Computed values

Pb₂AgLiS₃ [Cm]
functional: DFT (PBEsol)
electron band mass: 0.24 m₀

Sr3Ga2O6 [R-3c]
functional: r2SCAN meta-GGA
electron band mass: 0.47 m₀

TaNbI6Br2 [C2], +0.75% uniaxial strain along [010]
functional: DFT-LDA
remark: doubtful: the gap is so narrow that the bands may be inverted
electron band mass: 1.53 m₀

C₆H₄INO [P2₁]
functional: r²SCAN+D3(BJ)
remark: doubtful
electron band mass: 2.54 m₀

C8H10N2O6 [P1], +2.4% uniaxial strain along [100]
functional: rVV10
electron band mass: 4.70 m₀

CsNa2P [R-3m]
functional: DFT (PBEsol)
remark: doubtful: the gap is so narrow that the bands may be inverted
electron band mass: 0.09 m₀

ordered Zr₀.₅Ti₀.₅PtSi [P4̄m2]
functional: r2SCAN meta-GGA
electron band mass: 0.55 m₀

cubic RbNiF3 [Pm-3m]
functional: r2SCAN meta-GGA
electron band mass: 2.40 m₀

Mg2CdZnS4 [Cm]
functional: r2SCAN meta-GGA
electron band mass: 0.22 m₀

C₂₆H₂₆Br₂N₂Te₃ [P1̄]
functional: OFR2
remark: doubtful: the result may have an error that comes from the set-up or the analysis
electron band mass: 1.82 m₀

C₅H₆N₂O₅ [P1̄], +2.4% biaxial strain parallel to (001), zero out-of-plane strain
functional: r²SCAN+rVV10
remark: doubtful
electron band mass: 5.49 m₀

ZnAl₂Mg₂S₆ [C2/m]
functional: r2SCAN meta-GGA
remark: doubtful
electron band mass: 0.41 m₀

VNbO5 [P4/nmm]
functional: rev-vdW-DF2
remark: doubtful
electron band mass: 1.51 m₀

ordered Ga₀.₃₇₅Al₀.₆₂₅P₀.₁₂₅As₀.₈₇₅ [R3m]
functional: r2SCAN meta-GGA
remark: doubtful
electron band mass: 0.12 m₀

LaCsSe2 [R-3m]
functional: DFT (PBEsol)
electron band mass: 0.55 m₀

C4H9PO4S [Pc]
functional: rVV10
remark: doubtful
electron band mass: 3.21 m₀

SiI₃At [Pmn2₁]
functional: r²SCAN+D3(BJ)
electron band mass: 1.41 m₀

ordered Sr₂CaSn₀.₅Ge₀.₅Se₄ [C2/m]
functional: r2SCAN meta-GGA
electron band mass: 0.32 m₀

As₄Se₂S₃ [C2/c]
functional: r²SCAN+rVV10
electron band mass: 0.53 m₀

NaCl [R3m]
functional: HLE17
electron band mass: 0.56 m₀

CsKSF6 [P312]
functional: DFT (PBEsol)
remark: doubtful
electron band mass: 2.32 m₀

2H-WS₂ [P6₃/mmc], sheared by +3.6% between the [112̄0] and [11̄00] axes
functional: rev-vdW-DF2
remark: doubtful
electron band mass: 0.54 m₀

SiO₂ [Pnma]
functional: revTPSS
electron band mass: 0.47 m₀
experiment: SiO2 (amorphous): electron mass 0.5 m_e (film, tunnelling effective mass, thermally grown thin oxide, Fowler-Nordheim tunnelling)

PtGa₂SrO₆ [R3̄]
functional: BEEF-vdW
remark: doubtful
electron band mass: 2.18 m₀

ScCsH₂P₂O₈ [P2₁/c], +3% uniaxial strain parallel to [100]
functional: HSEsol+SOC
electron band mass: 0.98 m₀

ordered CuIn₀.₅Al₀.₅O₂ [P2/m], +1% (100) biaxial strain
functional: r2SCAN meta-GGA
electron band mass: 0.56 m₀

CS2 [P42/mnm]
functional: vdW-DF-cx
remark: doubtful
electron band mass: 1.17 m₀

LaCN₂Cl [P2₁/m], -3.6% (001) biaxial strain
functional: DFT (PBEsol)
electron band mass: 1.17 m₀

Ba3ZnAs2O [P4/mmm]
functional: MS-B86bl
electron band mass: 0.50 m₀

RbIBr [Cm], keeping the CsIBr lattice
functional: DFT (PBEsol)
remark: doubtful
electron band mass: 0.42 m₀

W₂ZrSe₈ [P3̄m1]
functional: r²SCAN+D3(BJ)
remark: doubtful
electron band mass: 0.71 m₀

C6H14S5 [C2], at 3 GPa
functional: DFT-LDA
electron band mass: 0.98 m₀